DFT results

r2SCAN+rVV10 predicts that the reaction Mo(MeCp)(CO)2(NO) → Mo(MeCp)(CO)(NO)* + CO (Mo(MeCp)(CO)2(NO) = dicarbonyl(methylcyclopentadienyl)(nitrosyl)molybdenum) at a full inhibitor layer of (dimethylamino)trimethylsilane (bound by SiMe3(NMe2) + H* → SiC3H9* + C2H7N; 2.8 per nm²), less one molecule per cell, on amorphous SiO₂ with 4.1 OH per 100 Å² of surface (in-plane cell area 1.45 nm²) (remark: an unconfirmed saddle; one patch of a glass that a learned potential made; the slab has a lower form) has a net Bader charge of the reacting O atom at the TS of -1.67 e, a net Bader charge of the reacting Mo atom at the TS of 1.49 e and a net Bader charge of the reacting C atom at the TS of 1.13 e.